{"formula": "hexagonal TaNbN₂", "sg": "P-6m2", "case": "S_N, 1 in every 24 substituted", "xc": "DFT-PBE", "remark": "doubtful: it includes the strain energy of another functional's geometry", "substitution energy [eV]": 3.25}
{"formula": "BiSbSeTe2", "sg": "R3m", "case": "Hf substituting for Sb, 1 in 7", "xc": "SevenNet-l3i5 (machine-learned potential)", "remark": "doubtful: it includes the strain energy of another functional's geometry", "substitution energy [eV]": -2.04}
{"formula": "rhombohedral HfNbCN", "sg": "R3m", "case": "W_Nb, 1 in every 7 substituted", "xc": "DFT-r2SCAN", "substitution energy [eV]": 1.92}
{"formula": "tetragonal MgZn₂O₃", "sg": "I-4m2", "case": "Al_Mg, -2.4% biaxial strain in the (001) plane, 1/5 doping", "xc": "DFT-PBE", "remark": "doubtful: it includes the strain energy of another functional's geometry", "substitution energy [eV]": -0.76}
{"formula": "rhombohedral Co₃PdGeSi₃", "sg": "R3", "case": "Zn_Ge, 1 in every 4 substituted", "xc": "DFT-PBEsol", "substitution energy [eV]": -0.53}
{"formula": "orthorhombic SiSn", "sg": "Pmma", "case": "S_Sn, 1 in every 16 substituted", "xc": "RPBE", "remark": "doubtful: it includes the strain energy of another functional's geometry", "substitution energy [eV]": -0.70}
{"formula": "trigonal W₃MoS₅Se₃", "sg": "P3m1", "case": "Sb_Se (site 1 of 3), 1 in every 9 substituted", "xc": "AM05", "remark": "doubtful: it includes the strain energy of another functional's geometry", "substitution energy [eV]": 2.30}
{"formula": "cubic Li₃TlTe₃", "sg": "Pm-3m", "case": "Pb_Tl, 1 in every 8 substituted", "xc": "DFT-PBE", "remark": "doubtful", "substitution energy [eV]": -0.30}
{"formula": "orthorhombic RhPtO₄", "sg": "Cmmm", "case": "Fe_Pt, 1 in every 4 substituted", "xc": "DFT (LDA)", "remark": "doubtful: it includes the strain energy of another functional's geometry", "substitution energy [eV]": -2.48}
{"formula": "orthorhombic InAl₂P₂As", "sg": "Imm2", "case": "Sn_In, 1 in every 5 substituted", "xc": "DFT-PBEsol", "substitution energy [eV]": 1.05}
{"formula": "Zr₂CS MAX phase", "case": "Si_C, 1 in every 8 substituted", "xc": "DFT-r2SCAN", "remark": "doubtful: it includes the strain energy of another functional's geometry", "substitution energy [eV]": 2.33}
{"formula": "hexagonal Mg₃Au", "sg": "P6₃/mmc", "case": "Hg_Au, 1 in every 8 substituted", "xc": "rSCAN", "remark": "doubtful: it includes the strain energy of another functional's geometry", "substitution energy [eV]": 0.92}
{"formula": "LaIrP", "sg": "I41md", "case": "Se substituting for P, 1 in 10", "xc": "DFT-PBE", "remark": "doubtful: it includes the strain energy of another functional's geometry", "substitution energy [eV]": 0.28}
{"formula": "cubic Al₃GaN₄", "sg": "Pm-3m", "case": "O_N (next to 6 Al), 1 in every 16 substituted", "xc": "DFT-PBEsol", "substitution energy [eV]": -0.31}
{"formula": "rhombohedral Zr₂V₃Fe", "sg": "R-3m", "case": "Ti_Zr, 1 in every 8 substituted", "xc": "PET-OMat-S (machine-learned potential)", "substitution energy [eV]": 0.02}
{"formula": "PtSSe", "case": "P_Se in a sheet, 1 in every 12 substituted", "xc": "SevenNet-l3i5 (machine-learned potential)", "substitution energy [eV]": 0.04}
{"formula": "trigonal AlGa₃N₄", "sg": "P3m1", "case": "C_N (site 4 of 4), 1 in every 16 substituted", "xc": "DFT-PBE", "remark": "doubtful: it includes the strain energy of another functional's geometry", "substitution energy [eV]": 3.32}
{"formula": "tetragonal Ti₄Nb₃Al₉", "sg": "P4/mmm", "case": "Zr_Ti (site 3 of 3), 1 in every 8 substituted", "xc": "DFT (LDA)", "remark": "doubtful: it includes the strain energy of another functional's geometry", "substitution energy [eV]": -0.15}
{"formula": "Cd4Hg2S5Se", "sg": "Cm", "case": "Cl substituting for S (site 1 of 5), 1 in 15", "xc": "DFT-r2SCAN", "remark": "doubtful: it includes the strain energy of another functional's geometry", "substitution energy [eV]": 0.24}
{"formula": "TiSnSSe3", "case": "P substituting for S in a sheet, 1 in 6", "xc": "DFT-PBE", "substitution energy [eV]": 2.07}
{"formula": "triclinic Hf₃Ta₃BC₅", "sg": "P1", "case": "O_C (site 1 of 5), 1 in every 15 substituted", "xc": "DFT-r2SCAN", "remark": "doubtful: it includes the strain energy of another functional's geometry", "substitution energy [eV]": -2.86}
{"formula": "Hf2Zr2CN3", "sg": "R3m", "case": "Se substituting for N (next to 3 Hf and 3 Zr), 1 in 12", "xc": "SCAN", "remark": "doubtful: it includes the strain energy of another functional's geometry", "substitution energy [eV]": 4.68}
{"formula": "Y2GaAlO6", "sg": "R3", "case": "In substituting for Y (site 1 of 2), 1 in 8", "xc": "DFT-PBEsol", "substitution energy [eV]": 4.70}
{"formula": "Pt2SSe3", "sg": "P3m1", "case": "Cl substituting for S, 1 in 4", "xc": "PBE+D3(BJ)", "substitution energy [eV]": 0.52}